{"compound": "MgPbS₂", "space_group": "Pmmn, #59", "method": "PBEsol", "remark": "without LO-TO splitting", "highest zone-center phonon [cm⁻¹]": 272}
{"compound": "Mo₂WN₃", "space_group": "P6̄m2, #187", "method": "PBEsol", "density of states within about 0.2 eV of the Fermi level [states/eV per atom]": 0.548}
{"compound": "Ba2TiPbO6", "space_group": "P4/mmm", "method": "PBEsol", "hole mass (harmonic mean over directions) [m_e]": 1.181}
{"compound": "Mg4GeSnO8", "space_group": "P2/m", "method": "r²SCAN", "electron effective mass [electron masses]": 0.34}
{"compound": "NbVGa6", "space_group": "C2/m", "method": "revPBE", "remark": "doubtful: it includes the strain energy of another functional's geometry", "formation energy [eV per atom]": -0.2}
{"compound": "rock-salt zirconium carbide", "method": "PBE", "lattice constant a [Å]": 4.710, "density [g/cm³]": 6.564, "mean distance to the nearest neighbour [Å]": 2.355, "shortest distance from Zr to another atom [Å]": 2.355, "observed": "a = 4.68 Å (fcc, pyrolytic deposit), density 6.5 g/cm³ (rocksalt, 298 K)"}
{"compound": "BaPbTi₂O₆", "space_group": "Pmm2, #25", "system": "on the lattice of BaPbZr2O6", "method": "PBEsol", "mean distance to the nearest neighbour [Å]": 2.070, "mean distance from the Ti site to its 6 nearest neighbours [Å]": 2.103}
{"compound": "Mg₅ZnO₆", "space_group": "Cmmm, #65", "method": "PBE", "volume [Å³ per atom]": 10}
{"compound": "Sr₃CuFe₂O₆", "space_group": "P4/mmm, #123", "method": "vdW-DF2", "density of states within about 0.4 eV of the Fermi level [states/eV per atom]": 0.384, "spin polarisation near the Fermi level [%]": -57.68, "largest spin moment on one atom [μB]": 2.777}
{"compound": "MgS2", "space_group": "R-3m", "system": "started as R-3m", "method": "r²SCAN", "lowest optical phonon at the zone centre (negative if imaginary) [cm⁻¹]": 167.5, "mean electronic relative permittivity": 5.382, "long-wavelength refractive index (mean over directions)": 2.320}
{"compound": "Y3LuO6", "space_group": "R3", "method": "MACE-MPA-0 (machine-learned potential)", "lowest optical phonon at the zone centre (negative if imaginary) [cm⁻¹]": 129.4}
{"compound": "La₃Tl", "space_group": "Pm3̄m, #221", "system": "+1.5% biaxial strain in the (001) plane", "method": "PBEsol", "theoretical band gap [eV]": 0.0, "observed": "unstrained La3Tl (L1_2, AuCu3 type, Pm-3m): band gap 0 eV (a metal, no gap)"}
{"compound": "manganese tetraphosphide", "space_group": "I4/mmm, #139", "system": "started as Immm", "method": "r²SCAN", "remark": "not the ground state; doubtful: it includes the strain energy of another functional's geometry", "energy relative to the I4/mmm structure [meV/atom]": 1.86}
{"compound": "rock-salt zinc oxide", "system": "-0.8% biaxial strain in the (001) plane", "method": "PBE+D3(BJ)", "remark": "doubtful", "hole mass (harmonic mean over directions) [m_e]": 0.757, "observed": "unstrained ZnO (wurtzite, P63mc): hole mass 0.59 m_e (single value)"}
{"compound": "NaLiC₂", "space_group": "Imm2, #44", "system": "+1% biaxial strain in the (010) plane", "method": "PBE+D4", "electron effective mass [electron masses]": 1.16}
{"compound": "La₃Mn₅TiO₁₄", "space_group": "P321, #150", "method": "PBE+U", "volume [Å³ per atom]": 14}
{"compound": "Ti3PtSi4", "space_group": "Pm", "method": "LDA", "remark": "doubtful: it includes the strain energy of another functional's geometry", "formation energy [eV per atom]": -0.7}
{"compound": "TiTaAlC", "space_group": "P-3m1", "system": "+3% biaxial strain in the (0001) plane", "method": "PBEsol", "volume [Å³ per atom]": 15}
{"compound": "Li₆In₅Sn", "space_group": "P3m1, #156", "method": "SevenNet-0 (machine-learned potential)", "lowest optical phonon at the zone centre (negative if imaginary) [cm⁻¹]": 14.66}
{"compound": "ScAl₃N₄", "space_group": "Cm, #8", "method": "SCAN", "theoretical band gap [eV]": 4.3}
{"compound": "RuMnSe4", "space_group": "Cmmm", "method": "r²SCAN", "magnetic moment [μB per atom]": 0.5}
{"compound": "Sr₂HfSnO₆", "space_group": "Fm3̄m, #225", "method": "LDA", "formation energy [eV per atom]": -3.2}
{"compound": "Cr2OTeI2", "space_group": "Pmm2", "method": "PBE", "magnetic moment [μB per atom]": 1.0}
{"compound": "GeHfCSn", "space_group": "R3m, #160", "method": "PET-OMAD-S (machine-learned potential)", "formation energy [eV per atom]": 0.3}